Calculated properties

Q: What does DFT (r2SCAN) give for tetragonal Ba12AlZn2 (No. 87)?
A: The mean atomic volume is 52 A^3/atom.

Q: What does WC give for orthorhombic MgMnTeSe (No. 25) (remark: doubtful: it includes the strain energy of another functional's geometry)?
A: The energy relative to the composition-weighted average of MgMnTe2 and MgMnSe2 in their P-4m2 forms is 15.38 meV/atom.

Task: estimate the DFT (PBEsol) result for Ti substituting for V in TaNb4VN6 (R3) (1 in 4).
Answer: substitutional energy -1.4 eV

Q: What does DFT (LDA) give for N substituting for O (site 1 of 4) in CdSn3O4 (P21/m) (1 in 16) (remark: doubtful: it includes the strain energy of another functional's geometry)?
A: The substitutional energy is 3.5 eV.

Q: What does v2-sregTM give for a Mg-for-Al substitution (Mg_Al) in MoSi2-type Au2Al (site fraction 1/9)?
A: The density of states within about 0.4 eV of the Fermi energy is 0.244 states/eV per atom.

Q: What does hybrid DFT (HSE06) give for the (010) face of monoclinic Hf2Mo3Ge4 (No. 14) (t_film = 10.2 Å)?
A: The density of states within about 0.2 eV of the Fermi energy is 0.320 states/eV per atom.

Task: estimate the GAM result for the (010) surface of SrYAuSe3 (P21/m) (4.1 Å film).
Answer: electron affinity χ 3.6 eV

Q: What does r²SCAN+rVV10 give for TiCoAs (Pnma)?
A: The density of states within about 0.4 eV of the Fermi energy is 0.499 states/eV per atom.

Q: What does r²SCAN+SOC give for the (100) surface of Mg6RhAg (I4/mmm) (9.1 Å film) (remark: doubtful: it includes the strain energy of another functional's geometry)?
A: The E_surf is 1.0 J/m2.

Task: estimate the r²SCAN+rVV10 result for neutral Rh on the Al site (Rh_Al) in cubic RhCoAl2 (No. 225) (simulation box of 32 atoms).
Answer: density of states within about 0.4 eV of the Fermi energy 0.441 states/eV per atom

Q: What does DFT (r2SCAN) give for a Pb-for-Ga substitution (Pb_Ga) in rhombohedral Nb2GaC (niobium gallium carbide) (No. 166) (site fraction 1/7)?
A: The lattice parameter a is 3.164 Å, the c-axis length is 20.68 Å, the mean distance between the dopant and its 12 nearest neighbours is 3.105 Å and the ΔV_atom/V_atom is 2.251 %.

Q: What does SevenNet-0 (machine-learned potential) give for orthorhombic KNaTaNbO6 (No. 47)?
A: The bulk modulus B0 is 181 GPa.

Task: estimate the HISS result for the (110) surface of Ti2FePtSb2 (I-42d) (8.5 Å film).
Answer: calculated direct band gap 0.939 eV

Q: What does hybrid DFT (HSE06) give for neutral interstitial Ca (Ca_i) in tetragonal Ca2ZnSn (No. 123) (32-atom supercell, referenced to the pure elements) (remark: doubtful: it includes the strain energy of another functional's geometry)?
A: The defect formation energy is 1.5 eV.

Q: What does DFT (r2SCAN) give for a neutral Si vacancy defect (Vac_Si) (next to 2 C) in orthorhombic Si4C3Ge (No. 38) (32-atom supercell, referenced to the pure elements) (remark: doubtful)?
A: The defect formation energy is -0.3 eV.

Q: What does WC give for the (11-20) surface of BaVF6 (R-3) (3.7 Å film)?
A: The electron affinity χ is 5.1 eV.